PBEsol ΔSCF on r2SCAN geometries predicts that the Al<sub>Hf</sub> defect in monoclinic hafnium oxide (space group P2<sub>1</sub>/c) (charge -1, atom: Hf with 7 O at 2.05 to 2.25 Å, 3.7 Å from the defect) (remark: such values missed their lab check, which had only other elements; the frozen core may make Hf's shifts 10 to 20% too large) has a Hf 4f core-level shift relative to the perfect crystal of -0.38 eV.

rev-vdW-DF2//r2SCAN+rVV10 gives the reaction Ru(tmm)(CO)3 → Ru(tmm)(CO)2* + CO* (Ru(tmm)(CO)3 = tricarbonyl(trimethylenemethane)ruthenium) at a full inhibitor layer of butylamine (bound by BuNH2 → C4H10N* + ½ H2; 2.5 per nm²) on clean (0001) surface of ruthenium (lateral cell area: 1.57 nm²) (remark: not checked against measurements; from a constrained structure, not a true saddle; the inhibitors move aside, over an unknown barrier; the top may be a constrained point on the way into the layer) an E<sub>TS</sub> − E(separated reactants) of 0.69 eV and a transition-state destabilization by the inhibitor (positive if raised), inhibited minus uninhibited surface at their respective best sites of 4.02 eV.

optB88-vdW//r2SCAN+rVV10 gives an inhibitor layer of imidazole (bound by imidazole → C3H3N2* + ½ H2) on clean (110) surface of tungsten (lateral cell area: 1.48 nm²) (remark: r2SCAN+rVV10 missed its lab check on layers' densities and losses) a reaction energy per added molecule from 4 to 4.7 per nm² of -1.44 eV, a reaction energy per added molecule from 4.7 to 5.4 per nm² of -0.98 eV, a reaction energy per added molecule from 5.4 to 6.1 per nm² of -0.79 eV and a reaction energy per added molecule from 6.1 to 6.7 per nm² of 0.87 eV.

r²SCAN predicts that the Be<sub>Al</sub> defect in ordered In<sub>0.125</sub>Al<sub>0.875</sub>N (space group Cm) (ordered compound, not a random alloy, Wyckoff site 4b, 4 × N at d<sub>avg</sub> = 1.89 Å) has a minimum Be–N interatomic distance in charge state 0 of 1.67 Å, a Δr(Be) from the lattice site, q = 0 of 0.43 Å, a minimum Be–N interatomic distance in charge state -1 of 1.77 Å and a Δr(Be) from the lattice site, q = -1 of 0.04 Å.

r2SCAN-D4//ωB97X-D3(BJ) gives gaseous CHClI2 (name: chlorodiiodomethane) (remark: not checked against measurements) an AIE (cation rearranges) of 8.96 eV, a vertical electron affinity of 0.85 eV and an adiabatic electron affinity EA_ad (anion fragments into a weakly bound complex) of 1.77 eV.

ωB97M-V//ωB97X-D3(BJ) predicts that the gas-phase DEA reaction TaCl<sub>5</sub>(CO) + e⁻ → TaCl<sub>4</sub>(CO)⁻ + Cl (remark: not checked against measurements) has a thermochemical threshold at 0 K of 0.68 eV.

LAK on r2SCAN geometries gives an O atom (bonded to 2 In and 2 Ga; 3.20 Å from the defect) at an O vacancy holding two H (charge +2; as one H on metal and a hydroxyl; the missing O was bonded to 2 In and 1 Zn; nearest metals In at 2.1 Å, In at 2.1 Å, Zn at 2.6 Å, Zn at 3.6 Å and Zn at 3.6 Å) in low-density amorphous structure of InGaZnO<sub>4</sub> at 5.53 grams per cubic centimetre (remark: such values missed their lab check; a learned potential made the glass) a NQCC C_Q for ¹⁷O of 1.50 MHz.

HSE06 (relaxed in HSE06) predicts that hydrogen interstitial (H_i) in amorphous Ga-Zn oxide with Ga:Zn = 1:2 (156-atom model no. 2) (remark: a learned potential made the glass; the activation energy is too high, to judge by measurements) has a percolation threshold energy for long-range hopping above the most stable site, charge state +1 of 1.60 eV.

GGA-PBEsol gives the band of the symmetric Si-C stretch of CH3 bonded to Si (mixed with the skeletal bend at Al bonded to six O; one mode per cell) at the reacting site after the step O-H* + SiMe3Cl → O-SiMe3* + HCl on hydroxylated α-Al<sub>2</sub>O<sub>3</sub>(0001) (15.3 bridging OH/nm²) (lateral cell size 1.4 nm²) (remark: such values missed their lab check in r2SCAN+rVV10; the product may have lower forms; less sure, as it couples to atoms that were held) a harmonic frequency ω of 628 cm⁻¹.

r2SCAN on HSE06 geometries predicts that a V<sub>O</sub>-V<sub>O</sub> pair in sinoite (disilicon dinitride oxide) (charge -1, spin 1/2, about Cs symmetry, nucleus: Si with 3 N at 1.76 to 1.80 Å and 1 Si at 2.44 Å, 2.85 Å from the atom with the most spin, mean of 2 alike) has a ∫(ρ↑ − ρ↓) dV over the atom's Voronoi cell of 0.148 electrons.

vdW-DF2 gives adsorbed CF on clean NiAl(110) (non-dissociative adsorption, θ = 1.08 nm⁻²) (remark: at best metastable, as a reacted form is lower in r2SCAN+rVV10) a min. d(C–Ni), adsorbate C to surface Ni of 1.97 Å.

scalar-relativistic r2SCAN gives an isolated Na⁰–Y⁰ atom pair (lowest-energy state found, separate α and β spatial orbitals) an excess of α over β electrons at an interatomic distance of 2.6 Å of 2 and an excess of α over β electrons at an interatomic distance of 2.8 Å of 2.

RPBE on rescaled rev-vdW-DF2 geometries predicts that the Si-terminated C54-TiSi<sub>2</sub>(111) surface with one Si atom at 4.4 Å depth replaced by Ge (axis convention a < b < c) (remark: the same calculation in rev-vdW-DF2 missed its lab check on pure metals; the clean surface is partly reconstructed) has a substitutional formation energy E<sub>form</sub> (Ge supplied by solid germanium, Si removed to solid silicon) of 0.35 eV.

PBEsol + Landauer transport predicts that the fcc Rh(111) / 7 atomic planes of Ta-terminated WC-type TaN(0001) / fcc Rh(111) junction (listed from the bottom up, matched at 16:13:16 surface cells, strained by up to 1%, each crystal's close-packed rows turned from the last one's by 14° then 14°, the two leads twinned) (remark: the same calculation in r2SCAN missed its lab check on sharp joins of pure metals; an idealized interface; tunneling, so only an order of magnitude) has a specific resistance (resistance × area) of 45.1 fΩ m², an average reflection probability R of 99.0 % and a Landauer conductance per unit area of 0.02194 ×10¹⁵ S/m².

DD-r2SCAN + one-dimensional multiphonon theory with HSE06 coupling gives N on Al's site in wurtzite AlN (space group P63mc) (net spin 1 μB at charge -1 and 2 μB at charge -2) (remark: one vibration describes it poorly; such values missed their lab check badly, and real capture can be far faster) an electron capture cross section by direct multiphonon emission at 300 K for the defect in charge state -1 of 1.1e-18 cm².

r2SCAN on HSE06 geometries gives the B<sub>Si</sub> defect in beta-silicon carbide (3C polytype, q = 0, S = 1/2, near-C3v symmetry) a spin population summed over all B atoms of 0.02 electrons, a spin population summed over all C atoms of 0.93 electrons and a spin population summed over all Si atoms of 0.05 electrons.

rev-vdW-DF2 gives solid Zr(C12H17)(C7H7) (C12H17 has SMILES C=C[CH-]C1=CCC2CC1C2(C)C, C7H7 has SMILES C1=CC=C[CH-]C=C1) (molecular crystal, space group P212121, 4 formula units per primitive cell, an ordered model of a disordered crystal) (remark: this method missed its lab check on differences between like compounds; this functional's sublimation energies depend on the pseudopotentials) a static-lattice sublimation energy of 125.1 kJ mol⁻¹, an approximate solid-to-gas enthalpy change at 298 K (static energy change − 2RT) of 120.2 kJ mol⁻¹, an energy required to separate the crystal into isolated molecules frozen at their crystal geometry of 128.2 kJ mol⁻¹ and an energy change on relaxing an isolated molecule from its crystal geometry of -3.0 kJ mol⁻¹.

r²SCAN gives Cu substituting for Co at the coincidence interface of Si-terminated CoSi2(111) with Ti(0001) (in place of cobalt at 1.6 Å from the interface, solute coverage of one atom per 0.86 nm², 7 surface cells matched to 12, twisted by 10.9°, titanium under -2.2% and -2.2% strain) (remark: not checked against measurements; an idealized interface, with no sites tried inside the Ti; the partner has distorted; the host has moments that may be an artifact; the interface was relaxed in a higher electronic state) an E<sub>seg</sub> relative to a substitutional site in bulk CoSi<sub>2</sub> (negative if bound) of 0.03 eV.

rev-vdW-DF2 predicts that the elementary step SiCl<sub>2</sub>F* + * → SiCl<sub>2</sub>* + F* on tetragonal MoSi<sub>2</sub>(112) with Si termination (remark: not checked against measurements) has a reaction energy relative to isolated adsorbed species, without coadsorbate interactions of -0.20 eV.

r²SCAN predicts that an In atom (bonded to 5 O; 3.34 Å from the defect) at interstitial H (charge -1; as H on metal; nearest metals Zn at 1.7 Å, Ga at 1.7 Å, Zn at 2.3 Å, Zn at 2.7 Å and Ga at 3.1 Å) in amorphous In-Ga-Zn oxide (In:Ga:Zn = 4:1:1) (remark: not checked against measurements; a learned potential made the glass; usually not the lowest form at this charge; without the cell's charged background, about 0.2 eV higher per unit of positive charge; with the core hole its sign may differ) has an initial-state chemical shift of the In 1s binding energy from its mean in the defect-free film of 0.07 eV and an initial-state contribution to the In 1s binding energy shift, referenced to the same atom with no defect present of 0.09 eV.

r2SCAN on r2SCAN+rVV10 geometries gives an O atom (in a molecule with no bond to the surface; bonded to C; accepting an H bond from N) of intact adsorbed acetic acid on β-Si3N4(0001) with 6.0 NH2 and 6.0 NH per nm² (coverage 0.67 per nm²) a Q<sub>Bader</sub> of O (ground state) of -1.23 e, a QTAIM charge of O in the presence of the core hole, including the hole's charge of -0.69 e and a core-hole-induced increase in the adsorbate's Bader electron count (overestimates CT) of 0.10.

BEEF-vdW on rev-vdW-DF2 geometries predicts that an ordered monolayer of the phosphonic acid C12H24F3O3P (R-PO(OH)2 → RPO3H* + H*, R = 12,12,12-trifluorododecyl, H* on a surface anion) on clean (111) facet of Cu<sub>2</sub>O (grafting density 3.23 molecules/nm², 1 per simulation cell) (remark: this kind of calculation missed its lab check; such changes were mostly too negative; a non-stoichiometric surface may be more stable; includes a rearrangement of the surface) has a work function shift relative to the uncoated surface, from the vacuum potential step in the absence of band bending of 0.15 eV.

PBE0-D3(BJ) on r2SCAN+rVV10 geometries predicts that the reaction Al-N + H2O → Al-OH + H-N of one molecule with one Al-N bond in a-Al<sub>3</sub>O<sub>3</sub>N (scission of one typical 1.82 Å bond, first shell of attacked Al: 2 O + 2 N, of departing N: 4 Al, Al–N–Al angles involving this bond 106°, 115° and 127°) (remark: barely checked against measurements; a learned potential made the glass; other bonds change too; probably about 0.2 eV too low, to judge by coupled cluster on molecules; the search is unsure in glasses with a metal; includes the molecule's move from another atom, where it may react more easily; the attacked bond doesn't fully break) has an activation energy relative to the molecule's lowest-energy state next to the bond of 1.51 eV.

LAK on r2SCAN geometries predicts that an O atom (bonded to 2 Ga and 1 Zn; 3.84 Å from the defect) at interstitial H (charge +1; as a hydroxyl; nearest metals Ga at 2.4 Å, Ga at 2.5 Å, Ga at 2.5 Å, Zn at 2.6 Å and Zn at 2.7 Å) in a-GaZnO (Ga:Zn = 1:1) (remark: such values missed their lab check; a learned potential made the glass) has a NQCC C_Q for ¹⁷O of -3.23 MHz.